Simulation summary

Compound; Symmetry; Case; Functional; Remark; Result; measured
hexagonal Y₂O₃; P-3m1, trigonal; -; DFT-r2SCAN; -; formation energy -3.88 eV/atom; Y2O3 (Ia-3): formation enthalpy = -1905.3 kJ/mol (298 K)
TaTiW₂; Pmma, orthorhombic; 4/4 SL; DFT-r2SCAN; -; mean distance from Ta to its 8 nearest neighbours 2.788 Å; -
CrMoB; P4/mbm, tetragonal; 1/1 SL; optB88-vdW; doubtful: it includes the strain energy of another functional's geometry; formation energy -0.29 eV/atom; -
BaPt₂CuAgAu; Pma2, orthorhombic; 2/2 SL; PET-OMAD-S (machine-learned potential); -; bulk modulus 108 GPa; -